Task: estimate the HSE06 hybrid DFT result for a Si dangling bond (backed by three C) with P in place of the Si near the interface of nitrided SiO2 on the polar faces of 4H-SiC (depth 0.7 Å into 4H-SiC measured from interface 1, the (0001) Si face of 4H-SiC facing nitrided SiO2) (remark: one site in one model; not checked against measurements).
Answer: passivation reaction energy (negative if exothermic) exchanging atoms with black P and Si (Fermi level at mid-gap of 4H-SiC) -0.26 eV